## O11 V2 W2 (space group R-3m)
rVV10 results
effective mass of electrons: 0.65 m0